According to r2SCAN, an O atom (bonded to 2 In and 1 Ga; 2.44 Å from the defect) at interstitial H (charge -1; as H on metal; nearest metals In at 1.8 Å, In at 2.0 Å, In at 3.3 Å, Zn at 3.4 Å and Ga at 3.4 Å) in underdense amorphous InGaZnO₄ of density 5.53 g/cm³ (remark: not checked against measurements; a learned potential made the glass; usually not the lowest form at this charge; without the cell's charged background, about 0.2 eV higher per unit of positive charge; with the core hole its sign may differ) has an O 1s XPS binding energy shift (initial-state approximation) referenced to the mean of all O sites in the defect-free film of -0.44 eV and an initial-state chemical shift of the O 1s XPS binding energy from the same atom's defect-free value of -0.27 eV.